Calculated properties

Calculations on a Ga atom (with a share of the trapped electrons; neighbours O at 1.92, 1.93 and 1.96 Å; nearest metal Zn at 2.49 Å; 1.6 Å from the defect) at an O vacancy holding one H (charge -1; as H on metal; the missing O was bonded to 2 Ga and 1 Zn; nearest metals Ga at 1.6 Å, Zn at 1.6 Å, Ga at 1.9 Å, Zn at 3.6 Å and Ga at 3.8 Å) in a-InGaZnO$_{4}$ with LAK on r2SCAN geometries (remark: such values missed their lab check; a learned potential made the glass; metals trap two of the electrons, and in HSE06 such forms are almost never as stable as charge +1; includes a lasting rearrangement of the glass) yield a quadrupole coupling C_Q of ⁷¹Ga of 27.5 MHz and a field-gradient asymmetry η of 0.74.